Simulation summary

crystal, symmetry, functional, remark, ΔH_mix relative to Li8HfO6 (R-3) and Na8HfO6 (R-3) [meV per atom]
Na5Li3HfO6, "R3, #146", PBE, doubtful: the cell and its end members may not have kept one structure, 3.049